DFT results

When GaAl4As5 (I-4m2, no. 119) is calculated with MACE-MPA-0 (machine-learned potential), the bulk modulus K is 81 GPa. We ran PET-OMat-S+D3(BJ) (machine-learned potential) on Cu2SiSe3 (Cc) and found that its bulk modulus K is 72 GPa. When Cd2Zn2TeS3 (Cm, no. 8) is calculated with MACE-MPA-0 (machine-learned potential), the bulk modulus K is 51 GPa. We ran HSE on YAuSi (P63/mmc) and found that its bulk modulus K is 105 GPa. When C18H12Br4 (P-1, no. 2) is calculated with rVV10, the bulk modulus K is 13 GPa. When Y5N (R-3m, no. 166) is calculated with GGA-PBEsol, the bulk modulus K is 56 GPa. We ran r²SCAN on CaYPt2Ga (Imm2, no. 44) and found that its bulk modulus K is 104 GPa. When ScVTa2O8 (P2, no. 3) is calculated with SevenNet-l3i5 (machine-learned potential), the bulk modulus K is 188 GPa.